{"compound": "amorphous indium gallium oxide with an atomic In:Ga ratio of 3:1", "system": "O atom (bonded to 3 In and 1 Ga at 2.10 to 2.21 Å) (the higher in coupling of 2 such), pristine, quenched model 8", "method": "DFT-r2SCAN", "remark": "such values missed their lab check; a learned potential made the glass", "oxygen-17 quadrupolar coupling C_Q [MHz]": 1.94, "EFG asymmetry parameter η": 0.29}
{"compound": "amorphous gallium zinc oxide with an atomic Ga:Zn ratio of 1:1", "system": "O atom (bonded to 1 Ga and 3 Zn; 3.71 Å from the defect) at an O vacancy (charge +2; the missing O was bonded to 2 Ga and 1 Zn; nearest metals Ga at 1.9 Å, Zn at 2.0 Å, Ga at 2.7 Å, Ga at 3.3 Å and Zn at 3.4 Å)", "method": "DFT-r2SCAN", "remark": "such values missed their lab check; a learned potential made the glass", "oxygen-17 quadrupolar coupling C_Q [MHz]": 3.19, "EFG asymmetry parameter η": 0.76}
{"compound": "amorphous multicomponent oxide with In, Ga and Zn cations in a mole ratio of 3:2:1", "system": "O atom (of a hydroxyl; neighbours Ga at 1.87 Å (which has 4 O), In at 2.18 Å (6 O); H at 1.028 Å; 1.03 Å from the defect) at interstitial H (charge +1; as a hydroxyl; nearest metals Ga at 2.3 Å, Zn at 2.5 Å, Ga at 2.7 Å, In at 2.7 Å and Ga at 3.0 Å)", "method": "HSE06 on r²SCAN geometries", "remark": "such values missed their lab check; a learned potential made the glass", "oxygen-17 quadrupolar coupling C_Q [MHz]": 5.08, "EFG asymmetry parameter η": 0.26}
{"compound": "amorphous gallium zinc oxide with an atomic Ga:Zn ratio of 2:1", "system": "O atom (bonded to 2 Ga and 2 Zn; 3.07 Å from the defect) at interstitial H (charge -1; as H on metal; nearest metals Ga at 1.6 Å, Zn at 2.5 Å, Zn at 3.0 Å, Zn at 3.1 Å and Zn at 3.2 Å)", "method": "HSE06 on r²SCAN geometries", "remark": "such values missed their lab check; a learned potential made the glass; usually not the lowest form at this charge", "oxygen-17 quadrupolar coupling C_Q [MHz]": 4.10}
{"compound": "amorphous multicomponent oxide with In, Ga and Zn cations in a mole ratio of 2:1:2", "system": "O atom (bonded to 2 In, 1 Ga and 1 Zn at 2.01 to 2.27 Å), pristine, quenched model 5", "method": "HSE06 on r²SCAN geometries", "remark": "such values missed their lab check; a learned potential made the glass; the sign means little, as η is near 1", "oxygen-17 quadrupolar coupling C_Q [MHz]": -2.15}
{"compound": "amorphous indium gallium oxide with an atomic In:Ga ratio of 1:1", "system": "O atom (bonded to 1 In and 2 Ga at 1.88 to 2.26 Å) (the higher in coupling of 2 such), pristine, quenched model 5", "method": "HSE06 on r²SCAN geometries", "remark": "such values missed their lab check; a learned potential made the glass", "oxygen-17 quadrupolar coupling C_Q [MHz]": 5.34}
{"compound": "amorphous indium zinc oxide with an atomic In:Zn ratio of 2:1", "system": "O atom (bonded to 4 In; 3.63 Å from the defect) at an O vacancy with one H 3.8 Å away (charge -1; as H on metal; the missing O was bonded to 3 In and 1 Zn; the metals nearest to the vacant site are Zn at 1.8 Å, In at 1.8 Å, In at 2.2 Å, Zn at 2.9 Å and In at 3.2 Å)", "method": "LAK on r²SCAN geometries", "remark": "such values missed their lab check; a learned potential made the glass; it may ionize in a larger cell; metals trap two of the electrons, and in HSE06 such forms are almost never as stable as charge +1", "oxygen-17 quadrupolar coupling C_Q [MHz]": -1.42}
{"compound": "amorphous multicomponent oxide with In, Ga and Zn cations in a mole ratio of 5:1:6", "system": "O atom (bonded to 1 In, 1 Ga and 2 Zn at 1.86 to 2.18 Å), pristine, quenched model 5", "method": "DFT-r2SCAN", "remark": "such values missed their lab check; a learned potential made the glass", "oxygen-17 quadrupolar coupling C_Q [MHz]": 3.18, "EFG asymmetry parameter η": 0.77}
{"compound": "amorphous multicomponent oxide with In, Ga and Zn cations in a mole ratio of 4:1:1", "system": "O atom (bonded to 1 In and 3 Zn at 1.92 to 2.12 Å), pristine, quenched model 7", "method": "HSE06 on r²SCAN geometries", "remark": "such values missed their lab check; a learned potential made the glass", "oxygen-17 quadrupolar coupling C_Q [MHz]": 3.60}
{"compound": "amorphous multicomponent oxide with In, Ga and Zn cations in a mole ratio of 3:1:1", "system": "O atom (bonded to 4 In; 3.22 Å from the defect) at an O vacancy holding two H (charge +2; as one H on metal and a hydroxyl; the missing O was bonded to 1 In and 2 Ga; nearest metals Ga at 1.9 Å, Ga at 2.2 Å, In at 2.8 Å, In at 3.4 Å and In at 3.5 Å)", "method": "LAK on r²SCAN geometries", "remark": "such values missed their lab check; a learned potential made the glass", "oxygen-17 quadrupolar coupling C_Q [MHz]": 1.65}
{"compound": "amorphous gallium zinc oxide with an atomic Ga:Zn ratio of 1:5", "system": "O atom (bonded to 3 Zn at 1.92 to 1.98 Å), pristine, quenched model 7", "method": "DFT-r2SCAN", "remark": "such values missed their lab check; a learned potential made the glass", "oxygen-17 quadrupolar coupling C_Q [MHz]": 3.65, "EFG asymmetry parameter η": 0.11}
{"compound": "amorphous-phase InGaZnO4", "system": "O atom (bonded to 1 In, 1 Ga and 1 Zn; 3.55 Å from the defect) at interstitial H (charge +1; as a hydroxyl; nearest metals Ga at 2.5 Å, Ga at 2.5 Å, In at 2.8 Å, In at 2.8 Å and Ga at 3.2 Å)", "method": "DFT-r2SCAN", "remark": "such values missed their lab check; a learned potential made the glass; includes a lasting rearrangement of the glass", "oxygen-17 quadrupolar coupling C_Q [MHz]": 6.05, "EFG asymmetry parameter η": 0.39}
{"compound": "amorphous indium zinc oxide with an atomic In:Zn ratio of 1:5", "system": "O atom (bonded to 1 In and 3 Zn; 2.91 Å from the defect) at an O vacancy holding one H (charge -1; as H on metal; the missing O was bonded to 1 In and 3 Zn; nearest metals Zn at 1.6 Å, Zn at 1.9 Å, In at 2.1 Å, Zn at 2.5 Å and Zn at 3.1 Å)", "method": "HSE06 on r²SCAN geometries", "remark": "such values missed their lab check; a learned potential made the glass; it may ionize in a larger cell; metals trap two of the electrons, and in HSE06 such forms are almost never as stable as charge +1", "oxygen-17 quadrupolar coupling C_Q [MHz]": 2.79}
{"compound": "amorphous indium gallium oxide with an atomic In:Ga ratio of 2:1", "system": "O atom (bonded to 3 In at 2.11 to 2.15 Å), pristine, quenched model 7", "method": "HSE06 on r²SCAN geometries", "remark": "such values missed their lab check; a learned potential made the glass", "oxygen-17 quadrupolar coupling C_Q [MHz]": 5.30}
{"compound": "amorphous multicomponent oxide with In, Ga and Zn cations in a mole ratio of 10:1:1", "system": "O atom (bonded to 4 In; 2.60 Å from the defect) at an O vacancy holding one H (charge +1; as H on metal; the missing O was bonded to 4 In; nearest metals In at 2.1 Å, In at 2.1 Å, In at 2.5 Å, In at 2.9 Å and Zn at 3.7 Å)", "method": "LAK on r²SCAN geometries", "remark": "such values missed their lab check; a learned potential made the glass", "oxygen-17 quadrupolar coupling C_Q [MHz]": 1.80}
{"compound": "amorphous multicomponent oxide with In, Ga and Zn cations in a mole ratio of 1:1:4", "system": "O atom (bonded to 2 In and 2 Zn; 2.97 Å from the defect) at an O vacancy holding two H (charge +2; as one H on metal and a hydroxyl; the missing O was bonded to 1 In, 1 Ga and 2 Zn; nearest metals Ga at 1.9 Å, Zn at 2.0 Å, In at 2.6 Å, Ga at 3.3 Å and Zn at 3.5 Å)", "method": "LAK on r²SCAN geometries", "remark": "such values missed their lab check; a learned potential made the glass; the structure isn't a minimum in HSE06", "oxygen-17 quadrupolar coupling C_Q [MHz]": 1.85}
{"compound": "amorphous Ga-Zn oxide (Ga:Zn = 5:1)", "system": "O atom (bonded to 3 Ga; 3.93 Å from the defect) at an O vacancy holding one H (charge +1; as H on metal; the missing O was bonded to 3 Ga; nearest metals Ga at 1.9 Å, Ga at 2.0 Å, Ga at 2.1 Å, Ga at 3.0 Å and Ga at 3.5 Å)", "method": "HSE06 on r²SCAN geometries", "remark": "such values missed their lab check; a learned potential made the glass", "oxygen-17 quadrupolar coupling C_Q [MHz]": 5.22}
{"compound": "amorphous indium zinc oxide with an atomic In:Zn ratio of 1:1", "system": "O atom (bonded to 2 In and 2 Zn; 3.61 Å from the defect) at interstitial H (charge -1; as H on metal; nearest metals Zn at 1.6 Å, Zn at 1.7 Å, In at 3.3 Å, Zn at 3.5 Å and In at 3.6 Å)", "method": "LAK on r²SCAN geometries", "remark": "such values missed their lab check; a learned potential made the glass; usually not the lowest form at this charge", "oxygen-17 quadrupolar coupling C_Q [MHz]": -2.72}
{"compound": "amorphous multicomponent oxide with In, Ga and Zn cations in a mole ratio of 2:1:3", "system": "O atom (bonded to 1 In, 1 Ga and 1 Zn; 3.05 Å from the defect) at an O vacancy holding one H (charge +1; as H on metal; the missing O was bonded to 2 In, 1 Ga and 1 Zn; nearest metals Ga at 1.7 Å, In at 2.2 Å, In at 2.5 Å, Zn at 2.5 Å and Ga at 3.2 Å)", "method": "DFT-r2SCAN", "remark": "such values missed their lab check; a learned potential made the glass", "oxygen-17 quadrupolar coupling C_Q [MHz]": 4.22, "EFG asymmetry parameter η": 0.41}
{"compound": "amorphous multicomponent oxide with In, Ga and Zn cations in a mole ratio of 1:2:1", "system": "O atom (bonded to 1 In and 2 Ga at 1.86 to 2.19 Å), pristine, quenched model 8", "method": "DFT-r2SCAN", "remark": "such values missed their lab check; a learned potential made the glass", "oxygen-17 quadrupolar coupling C_Q [MHz]": 5.25, "EFG asymmetry parameter η": 0.83}
{"compound": "amorphous indium zinc oxide with an atomic In:Zn ratio of 5:1", "system": "O atom (bonded to 3 In and 1 Zn at 1.97 to 2.39 Å), pristine, quenched model 3", "method": "HSE06 on r²SCAN geometries", "remark": "such values missed their lab check; a learned potential made the glass", "oxygen-17 quadrupolar coupling C_Q [MHz]": -2.37}
{"compound": "amorphous indium zinc oxide with an atomic In:Zn ratio of 1:3", "system": "O atom (bonded to 1 In and 3 Zn at 1.95 to 2.25 Å), pristine, quenched model 7", "method": "HSE06 on r²SCAN geometries", "remark": "such values missed their lab check; a learned potential made the glass", "oxygen-17 quadrupolar coupling C_Q [MHz]": -2.65}
{"compound": "amorphous-phase In2O3", "system": "O atom (bonded to 4 In at 2.12 to 2.35 Å), pristine, quenched model 6", "method": "HSE06 on r²SCAN geometries", "remark": "such values missed their lab check; a learned potential made the glass; the sign means little, as η is near 1", "oxygen-17 quadrupolar coupling C_Q [MHz]": -1.59}
{"compound": "amorphous indium zinc oxide with an atomic In:Zn ratio of 1:2", "system": "O atom (bonded to 2 In and 2 Zn; 2.30 Å from the defect) at an O vacancy holding two H (charge +2; as one H on metal and a hydroxyl; the missing O was bonded to 2 In and 2 Zn; nearest metals Zn at 1.9 Å, In at 2.4 Å, Zn at 2.7 Å, In at 2.7 Å and Zn at 3.1 Å)", "method": "HSE06 on r²SCAN geometries", "remark": "such values missed their lab check; a learned potential made the glass", "oxygen-17 quadrupolar coupling C_Q [MHz]": -1.72}